Fe₂Cu₄PtNi (space group Amm2) was studied in DFT (PBEsol), where its atomic volume equals 11.9 Å³ per atom.
B27 titanium monosilicide was studied in DFT (PBE), where its atomic volume equals 14.9 Å³ per atom.
Hf₄Sc₂FeSb₂ (space group Amm2) was studied in MACE-MPA-0 (machine-learned potential), where its atomic volume equals 20.9 Å³ per atom.
Within EAM (force field), PtCuAl₄ (space group I422) is found to have an atomic volume of 16.2 Å³ per atom.